Simulation summary

Within HSE06, Cs<sub>4</sub>ZrSnBi<sub>4</sub> (I222, no. 23) is found to have a magnetic moment of 0.0 μB per atom.